Computed values

optB88-vdW predicts that the (010) surface of orthorhombic Ti5WGe2Si2 (space group Cmmm, #65) (d_slab = 6.5 Å) has an electronic density of states near the Fermi level (within about 0.2 eV) of 0.812 states/eV per atom. r²SCAN+rVV10 predicts that a 2D sheet of monoclinic TiCo2Se3 (space group P2_1/m, #11) (1-layer) has an electron work function of 5.04 eV. r²SCAN+rVV10 predicts that the (010) surface of monoclinic SrCF (space group C2/m, #12) (d_slab = 10.2 Å) has an ionisation energy of 4.68 eV. PET-OMat-S (machine-learned potential) predicts that orthorhombic Fe2Ni3Al3 (space group Amm2, #38) has a bulk modulus of 166 GPa. r²SCAN+D3(BJ) gives MgCd2Zn2S5 (space group Imm2) (remark: doubtful: it includes the strain energy of another functional's geometry) an enthalpy of formation of -1.08 eV per atom. r²SCAN+rVV10 gives triclinic Ta3Nb3B8 (space group P-1, #2) an electronic density of states near the Fermi level (within about 0.4 eV) of 0.272 states/eV per atom. HSE gives Co substituting for Ru in RuO2 (space group P42/mnm) (25% Co) an electronic density of states near the Fermi level (within about 0.4 eV) of 0.248 states/eV per atom. GGA-PBEsol predicts that monoclinic MgHg4STeSe3 (space group Pm, #6) has a calculated band-gap energy of 0.00 eV.